Simulation summary

We ran r2SCAN meta-GGA on monoclinic Ca2C2Te [C2/m, #12] and found that its bulk modulus is 46 GPa.
We ran r2SCAN meta-GGA on triclinic MgW2MoN6 [P1, #1] and found that its shear elastic modulus is 91 GPa and its Young modulus is 236 GPa.
When NaInSe2 [R-3m] is calculated with DD-r2SCANH with spin-orbit coupling, the theoretical energy gap is 2.22 eV.
When the (130) surface of SnSiSe3 [Cc] is calculated with r2SCAN+rVV10, the surface energy γ is 0.21 J/m².
When triclinic CaCoCrWSe6 [P1, #1] is calculated with r2SCAN meta-GGA (remark: the magnetic order is undecided), the magnetization M is 0.10 μ_B/atom.
When hexagonal Er2Fe6Co6P7 [P-6, #174] is calculated with r2SCAN meta-GGA, the ρ is 8.27 g/cm^3, the energy relative to competing phases is 5 meV atom⁻¹ and the total DOS at the Fermi energy is 0.38 per eV per atom.
We ran r2SCAN meta-GGA on the (01-12) facet of trigonal NiZnP2 [P-3m1, #164] (spin polarisation off) and found that its surface energy γ is 0.68 J/m².
When YCu2 [Imma] is calculated with MS2, the magnetization M is 0.00 μ_B/atom.
We ran r2SCAN meta-GGA on tetragonal AgCuTh2N2Te2 [P-4m2, #115] (remark: with spin-orbit coupling) and found that its energy relative to competing phases is 31 meV atom⁻¹.
When orthorhombic CsSrI3 [Pnma, #62] is calculated with diffusion Monte Carlo on cohesion (with LDA's fixed nodes), the E_coh (DMC) is 3.32 eV per atom.
We ran DFT (PBEsol) on monoclinic Mg2VO4 [Cm, #8] (compare: mixture) and found that its volume calculated with the PBEsol functional is 10.45 Å³/atom, its PBEsol formation enthalpy ΔH_f at 0 K is -2.516 eV per atom and its highest PBEsol on-site magnetic moment is 0.81 μ_B.
We ran r2SCAN+rVV10 on tetragonal Sr2ScO3Cl [P4/nmm, #129] and found that its ρ is 4.35 g/cm^3, its energy relative to competing phases is -26 meV atom⁻¹ and its cohesive energy is 5.96 eV per atom.